Simulation summary

Calculations on Au4Ca4Ba3 (No. 71) with r²SCAN yield a theoretical energy gap of 0.00 eV.